compound, symmetry, functional, result, measured
orthorhombic Sn₄Ag₄Sr₃, Immm, r2SCAN meta-GGA, reflectance (450 nm) 41 %; reflectance (550 nm) 45 %; reflectance (633 nm) 46 %; reflectance (650 nm) 45 %, -
CaAu11Ge, C2/m, r2SCAN meta-GGA, mean Bader basin volume (Ca) 14.4 Å³; mean Bader basin volume (Au) 19.9 Å³; mean Bader basin volume (Ge) 14.3 Å³, -
tetragonal ZnLa₅, P4/mmm, r2SCAN meta-GGA, bulk modulus 29 GPa, -
monoclinic ZnAgF₄, P2₁/c, HSE06 hybrid DFT, theoretical band gap 2.7 eV, -
monoclinic PuCdNa₂Se₄, P2/m, r2SCAN+rVV10, hole mass (at 9° from [101]) 0.57 m_e; hole mass (at 6° from [10−1]) 1.7 m_e; hole mass (along b) 2.2 m_e, -
tetragonal PdNi₃Y₂P₄, P4̄m2, r2SCAN meta-GGA, mean interband ε2 from 800 to 2500 nm 31, -
orthorhombic Fe₂CrV, Cmm2, r2SCAN meta-GGA, resistivity times mean free path along worst axis 49.5 ×10⁻¹⁶ Ω m², -
orthorhombic IrNi₂Fe, Pmmn, r2SCAN meta-GGA, mean Bader charge (Fe) 0.68 e; mean Bader charge (Ni) 0.04 e; mean Bader charge (Ir) -0.75 e, -
monoclinic Pb₃Ba₅Cl, C2/m, r2SCAN meta-GGA, states at Fermi level with spin-orbit coupling 0.14 per eV per atom, -
mariinskite (beryllium chromite), -, r2SCAN+U, largest spin moment within a sphere 2.46 μB; mean spin splitting in the top 1 eV of filled states 0.017 eV; mean spin splitting in the bottom 1 eV of empty states 0.027 eV; best other order less best altermagnet 0.6 meV per magnetic atom, "ordered moment 2.75 μB (for Cr, 4.2 K, Cr II site)"
BaNbO2(AsO4), P21/c, r2SCAN meta-GGA, distance to the next valence band 0.00 eV, -
rhombohedral IrTe₆I₃, R3̄c, r2SCAN+SOC, valence spin splitting 0.00 meV; valence spin splitting coefficient α 0.00 eV Å; conduction spin splitting 0.00 meV; conduction spin splitting coefficient α 0.00 eV Å, -